DFT results

tetragonal Mn₃Nb₂Ti in #123, +3.6% uniaxial strain along [001], other dimensions held | r2SCAN (remark: doubtful) | density of states within about 0.2 eV of the Fermi energy: 0.522 states/eV per atom | spin polarization near EF: -46.21 % | largest single-site spin moment (m_max): 0.945 μ_B | strain energy per atom: 19.32 meV per atom | uniaxial stress σ (positive in tension): 11.61 GPa